DFT results

At the r²SCAN, with independent particles level, Mo4N3 [I4/mmm] shows a k (film, λ = 193 nm) of 1.86 and a n_film(193 nm) of 1.65.

According to Boltzmann equation in the hybrid HSE06, with N's mass set to 56, Hf2 In1 N1 [P6₃/mmc] (temperature: 300, mass of: N, mass: 56.0) has a HSE06-BTE average phonon linewidth normalized by frequency at room temperature with mass substitution on one element of 0.46 %, a relative coherence contribution to the lattice thermal conductivity at room temperature (BTE, HSE06, mass of one element modified) of 0.59 %, a proportion of heat-carrying phonon scattering due to 4-phonon interactions at room temperature (Peierls-Boltzmann equation, HSE06 hybrid functional, one element assigned a different mass) of 8.6 % and a 50% heat accumulation mean free path Λ_50 at room temperature from the Boltzmann transport equation (HSE06, mass substitution on one element) of 33.1 nm.

At the r²SCAN+rVV10 level, Cu2CdGeTe3Se [Cm] shows a magnetic moment per atom of 0.00 μ_B/atom.

According to DFT-r2SCAN, In1 La3 Te6 [Cmc2₁] has a ΔH_f of -1.51 eV per atom.